DFT-r2SCAN predicts that Na<sub>2</sub>HPO<sub>4</sub>·H<sub>2</sub>O [P-1] has a shear modulus of 22.4 GPa, a Young's modulus of 57.5 GPa, a Poisson ratio of 0.28, a density of 2.42 g/cm³, a hydrostatic bulk modulus of 43.2 GPa and a universal anisotropy index of 0.42.

r²SCAN+rVV10 predicts that Y2GeTe4 [C2/m] has an electrons per atom (filled shells, Y 4d) of 1.9, an electrons per atom (filled shells, Ge 4s) of 1.9, a band centre from the valence band top (filled shells, Ge 4s) of -6.85 eV, an electrons per atom (filled shells, Ge 4p) of 2.0, an electrons per atom (filled shells, Te 5s) of 1.7 and a band centre from the valence band top (filled shells, Te 5s) of -10.55 eV.